First-principles data

crystal; system; functional; remark; result
surface-bound CH3CH2CH3 on (210)-oriented TiSi (silicon termination, axial lengths b < c < a); -; rev-vdW-DF2; -; "adsorption zero-point energy difference, adsorbed minus free state 0.01 eV; total net Bader charge summed over the adsorbate atoms -0.05 e; work-function difference between the surface with and without the adsorbate, one adsorbate per 0.97 nm² -0.42 eV; ω_max of the adsorbate (harmonic) 3006 cm⁻¹"
a free-standing (111) film of 5 cation layers cut from monoclinic (P21/c) HfO2; with 1 NH3 taken up on each face per 49 Å² cell; r2SCAN on r2SCAN+rVV10 geometries; "not checked against measurements; sensitive to the arrangement of H"; size of the vacuum-level shift from one face to the other 0.00 eV